Simulation summary

Formula & System & Functional & Remark & Result \\
\hline
Σ7 (321)[-111] symmetric tilt grain boundary in fcc Au & - & LAK + Landauer transport & the same calculation in r2SCAN missed its lab check & areal resistance 0.234 fΩ m²; mean reflection coefficient for electrons 17.1 %; conductance per area from the Landauer formula 0.7308 ×10¹⁵ S/m² \\
Σ5 (210)[001] symmetric tilt grain boundary in bcc Nb & - & LAK + Landauer transport & the same calculation in r2SCAN missed its lab check & areal resistance 0.540 fΩ m²; mean reflection coefficient for electrons 50.3 %; conductance per area from the Landauer formula 0.9317 ×10¹⁵ S/m² \\
C54 TiSi2(001) / 7.7 C atoms per nm² / bcc Mo(110) junction & written from lowest layer to highest, supercell of 4:11 surface cells, strained by no more than 2%, each crystal's close-packed rows at 13° to those just beneath, a-axis shortest, c-axis longest & PBEsol + Landauer transport & the same calculation in r2SCAN missed its lab check on sharp joins of pure metals; an idealized interface; a lower structure may exist & areal resistance 1.95 fΩ m²; ⟨R⟩ for electrons incident from the bottom TiSi₂ 43.0 %; average electron reflection coefficient, incident from the top Mo 74.6 %; conductance per area from the Landauer formula 0.3023 ×10¹⁵ S/m² \\
Mo/MoO₂/Mo trilayer of bcc Mo(110) and approximately 10 Å of MoO₂ quenched from the melt & lowest-E of 3 small models, layers in order from the bottom up, parallel close-packed rows & LDA + Landauer transport & the same calculation in r2SCAN missed its lab check on sharp joins of pure metals; a learned potential made the glass; the film has reacted with the leads; its magnetic state is unsure & areal resistance 6.24 fΩ m²; mean reflection coefficient for electrons 88.3 %; conductance per area from the Landauer formula 0.1415 ×10¹⁵ S/m² \\